Calculated properties

According to r²SCAN, Pd5InS (space group P4/mmm, #123) has a Drude plasma energy ħΩ_p of 3.21 eV, an rms band velocity at the Fermi level of 3.67 ×10⁵ m/s, a product of electrical resistivity ρ and carrier mean free path λ of 20.1 ×10⁻¹⁶ Ω m², a min. plasma freq. of 3.09 eV, a maximum plasma frequency of 3.42 eV and a resistivity scaling figure of merit ρλ for the best axis of 19.4 ×10⁻¹⁶ Ω m². At the r²SCAN level, Mg4Ag3Sn (space group R-3m, #166) shows a ⟨V_Bader⟩(Mg) of 6.5 Å3, a ⟨V_Bader⟩(Ag) of 30.1 Å3 and a ⟨V_Bader⟩(Sn) of 38.5 Å3. At the r²SCAN level, Cs2ReClF6 (space group C2/m, #12) shows a magnetization M of 0.2 μB per atom. According to r2SCAN shifted to the HSE06 gap, SrPdS2 (space group Cmcm, #63) has a refractive index in the long-wavelength limit of 2.64, an ε_∞ of 6.98, a n(589 nm) of 3.05, a long-wavelength Δn of 0.424, a birefringence (λ = 589 nm) of 0.947 and a direct absorption onset at α = 1 μm⁻¹ of 1.73 eV.